First-principles data

According to vdW-DF-C09, trigonal Mg<sub>2</sub>SrH<sub>6</sub> (P-31m) (biaxially strained by -1.5% in the (11-20) plane) (remark: without LO-TO splitting) has a highest optical phonon frequency at Γ of 1369 cm-1.